crystal  space group  method  cell volume per atom [Å³ per atom]
HgZnSe2  I-42d, tetragonal  Stillinger-Weber (force field)  25.3